Computed values

Compound	Symmetry	Method	Cohesive energy [eV/atom]
BiMgZnAlTe$_{2}$	P3m1	r²SCAN+rVV10	2.94